Compound & Space group & Case & Method & Result \\
\hline
Cs$_2$ZrBr$_5$I & I4mm & -1.6% isotropic strain within the (100) plane & rev-vdW-DF2 & energy relative to the unstrained cell 1.711 meV/atom; mean in-plane stress, positive in tension -0.470 GPa \\
Hg4At3Br5 & Cm & - & r2SCAN+D3(BJ) & mean distance from At to its nearest neighbour 2.726 Å; mean distance from Br to its nearest neighbour 2.501 Å \\